r²SCAN+rVV10 on rev-vdW-DF2 geometries gives an ordered monolayer of the thiol C6HF5S (R-SH → RS* + ½ H2, R = pentafluorophenyl) on adsorbate-free Ag(111) surface (coverage 2.78 molecules nm⁻², 1 per surface cell) (remark: not checked against measurements; without the metal adatoms that real thiolates bind) an energy change per molecule on reaction of the gas with the uncoated surface (negative if energy is released) of -1.29 eV.
optB88-vdW on rev-vdW-DF2 geometries predicts that an ordered monolayer of the thiol C6H5F9S (R-SH → RS* + ½ H2, R = 1H,1H,2H,2H-perfluorohexyl) on adsorbate-free Ir(111) surface (coverage 2.24 molecules nm⁻², 1 per surface cell) (remark: not checked against measurements; a thicker slab probably binds a little more strongly) has an energy change per molecule on reaction of the gas with the uncoated surface (negative if energy is released) of -2.32 eV.
rev-vdW-DF2 gives an ordered monolayer of the thiol C12H23F3S (R-SH → RS* + ½ H2, R = 12,12,12-trifluorododecyl) on adsorbate-free Ni(111) surface (coverage 3.85 molecules nm⁻², 1 per surface cell) (remark: not checked against measurements) an energy change per molecule on reaction of the gas with the uncoated surface (negative if energy is released) of -2.60 eV, a monolayer formation energy per unit area from the uncoated surface and the gas (negative if favourable) of -10.0 eV/nm² and a bare-surface work function Φ0 of 5.37 eV.